Computed values

Compound  System  Functional  Remark  ΔG‡ component at 25 °C from the electronic energy in vacuum [kJ/mol]  Continuum solvation contribution to the Gibbs energy of activation at 25 °C [kJ/mol]  ZPE contribution to ΔG‡ at 25 °C [kJ/mol]  Thermal enthalpy component of the free energy barrier at 25 °C [kJ/mol]  Entropy correction (-TΔS) to the Gibbs activation energy at 25 °C [kJ/mol]
aqueous cleavage of the Al-O bond of [Al(OH)3-OSi(OH)3]⁻ (a cluster model of a silicate of Al) by acid hydrolysis with H3O⁺  reactants plus 3 explicit H2O, etchant conc. 1 M, hydrolysis route  ωB97M-V/SMD//B3LYP-D4  this method missed its lab check; the metal has fewer neighbors than in many solids, so may react far more easily than its film; the metal may hold too few waters; ωB97M-V's barriers on metals are below measured ones; forms with a further bridge, which can be much lower, were left out  73.1  -28.4  -3.0  -1.4  2.8
reaction of H3O⁺(aq) with the SiCN model cluster Si(NH2)3-NHCH3 that hydrolyzes the Si–N bond  microsolvated by 3 extra waters, 1 mol/L etchant, associative route  ωB97M-V/SMD//B3LYP-D4  this method missed its lab check; probably overstates the barrier, as another protonated group would leave first; ωB97M-V's Si-N barriers are far below those from measured etch rates  44.0  11.3  -10.1  1.4  -4.9
wet-chemical oxidation of the Si-H bond in SiHF2-H with an aqueous H2O2 solution  1 M etchant, +3 explicit H2O, multi-step oxidation  ωB97M-V/SMD//B3LYP-D4  this method missed its lab check  21.9  17.5  -1.8  -0.2  47.4
Si–N bond cleavage in SiH(NH2)2-NHSiH3 (a cluster model of H-rich nitride or polysilazane) by HF2⁻ in aqueous solution  microsolvated by 3 extra waters, 1 mol/L etchant, associative route  ωB97M-V/SMD//B3LYP-D4  this method missed its lab check; probably overstates the barrier, as another protonated group would leave first; ωB97M-V's Si-N barriers are far below those from measured etch rates  96.2  -30.8  -2.4  -4.5  8.2
Ge-O bond-breaking step for Ge (cluster model Ge(GeH3)3-OH) reacting with HCl in water  3 additional explicit water molecules, 1 M preassociated etchant, direct pathway without adduct formation  ωB97M-V/SMD//B3LYP-D4  this method missed its lab check  62.8  -28.2  -7.3  -7.6  16.6
the aqueous cleavage of the Si-O bond of Si(OH)-O at a corner of the prism Si6O9, on the edge between its two triangles, whose other corners bear H (a cluster model of SiO2) by water (helped by H3PO4)  3 further explicit waters, etchant at 1 mol/L, associative path  ωB97M-V/SMD//B3LYP-D4  this method missed its lab check  6.4  34.6  -2.4  -4.4  68.3
the aqueous oxidation of the Si-Si bond of SiH(SiH3)2-SiH3 (a cluster model of silicon) by HO2⁻  3 further explicit waters, etchant at 1 mol/L, multistep oxidation  ωB97M-V/SMD//B3LYP-D4  this method missed its lab check  -95.6  82.9  4.1  1.6  47.5
aqueous oxidation of the Si-Si bond of SiH(SiH3)2-SiH3 (a cluster model of silicon) by peracetic acid with HF  3 additional explicit water molecules, 1 M preassociated etchant, single-step oxidation  ωB97M-V/SMD//B3LYP-D4  this method missed its lab check  89.7  -20.6  0.1  1.7  48.2
Ge(GeH3)3-H oxidation at the Ge-H bond (Ge cluster model, oxidant: AcOOH, solvent: water)  oxidation by a one-step mechanism, 1 mol dm⁻³ etchant, 3 explicit water molecules added  ωB97M-V/SMD//B3LYP-D4  this method missed its lab check; B3LYP-D4 and ωB97M-V disagree, so the saddle may be misplaced; probably too high, as this functional overestimates saddles with a long O-O bond; ωB97M-V's barriers for Ge and SiGe are far above those from measured etch rates  92.2  -21.5  -3.4  2.9  47.6
the aqueous cleavage of the Ge-O bond of Ge(OH)3-OGeH3 (a cluster model of GeO2) by HF with H3O⁺  3 further explicit waters, etchant at 1 mol/L, its parts already together, associative path  ωB97M-V/SMD//B3LYP-D4  this method missed its lab check  -88.8  55.1  10.3  -3.3  64.3
the aqueous cleavage of the Si-C bond of Si(OH)3-CH2NH2 (a cluster model of a low-k film, as made or after a plasma) by HF2⁻  3 further explicit waters, etchant at 1 mol/L, associative path  ωB97M-V/SMD//B3LYP-D4  this method missed its lab check; B3LYP-D4 and ωB97M-V disagree, so the saddle may be misplaced  51.5  57.6  -4.8  -0.1  0.4
the aqueous cleavage of the Ge-O bond of GeCl3-OGeH3 (a cluster model of GeO2) by water  3 further explicit waters, in pure water, associative path  ωB97M-V/SMD//B3LYP-D4  this method missed its lab check; the vibrations don't confirm a saddle  -9.1  -7.7  7.0  -1.0  50.2